Q: What does PBE0@PBE give for 2H-AlP (-3.6% biaxial strain in the (11-20) plane)?
A: The calculated band gap is 2.55 eV.
Experimentally, unstrained AlP (F-43m) has a band gap of 2.45 eV (300 K, indirect).

Task: estimate the AM05 result for monoclinic ZrO2 (+2.25% biaxial strain in the (001) plane).
Answer: electron effective mass 1.74 m0

Q: What does SevenNet-0 (machine-learned potential) give for TaSi3Ge4 (P-43m)?
A: The shear modulus (VRH average) is 13.39 GPa, the VRH Young's modulus is 38.27 GPa, the C11 is 109.0 GPa, the C12 is 80.98 GPa and the C44 is 12.99 GPa.

Task: estimate the SevenNet-0 (machine-learned potential) result for Sn3GeSi2N8 (Pm).
Answer: B_0 137 GPa